DFT results

[MACE-MPA-0+D3(BJ) (machine-learned potential)] TaLaMg₂O₆ in P2₁/c, no. 14: Hill-averaged shear modulus GH = 71.13 GPa, polycrystalline Young's modulus (Hill) = 184.0 GPa, Poisson's ratio (Hill) = 0.293, aggregate compressional wave velocity VP = 6.252 km/s, vt (polycrystal) = 3.382 km/s, ΘD (elastic) = 485.5 K
[DFT-LDA] Mo2SSe2Te in P3m1, on the lattice of Hf2SSe2Te: density of states within about 0.2 eV of the Fermi energy = 0.922 states/eV per atom, max. atomic spin moment ms = 0.000 Bohr magnetons